r2SCAN+rVV10 predicts that (dimethylamino)trimethylsilane adsorbed on non-crystalline SiO2 with 4.1 surface OH groups per square nanometer (surface cell area 1.45 nm²) (remark: one patch of a glass that a learned potential made; the slab has a lower form) has a minimum interatomic distance between N of the adsorbed molecule and H of the substrate surface of 1.61 Å, a maximum relative elongation of the molecule's Si–N bonds on adsorption of 3 % and a net Bader charge on the adsorbed molecule of 0.12 e.

r2SCAN+rVV10 predicts that tetrakis(ethylmethylamido)hafnium adsorbed on β-Si3N4(0001) with 6.0 OH/nm² and 6.0 NH/nm² (surface cell area 1.50 nm²) (remark: the slab has a lower form) has a minimum interatomic distance between N of the adsorbed molecule and H of the substrate surface of 1.57 Å, a maximum relative elongation of the molecule's Hf–N bonds on adsorption of 4 % and a net Bader charge on the adsorbed molecule of 0.13 e.